Simulation summary

HSE06 run on monoclinic hafnia, Al_{Hf}–W_{Hf} center, in its lowest form at each charge (remark: the supercell may bias an open shell's anisotropy; not checked against measurements) finished: lowest eigenvalue of the elastic dipole tensor in charge state 0 (positive for lattice expansion) = -24.7 eV, middle principal value of the elastic dipole tensor Pij at q = 0 (positive = expands the crystal) = -12.2 eV, highest principal component of the elastic dipole tensor, P_max (charge state 0, positive for expansion of the host) = -7.1 eV